Formula & Space group & Functional & m_e* [mₑ] \\
\hline
ordered GaTe0.5Se0.5 & No. 156 & PBE+D3(BJ) & 0.08 \\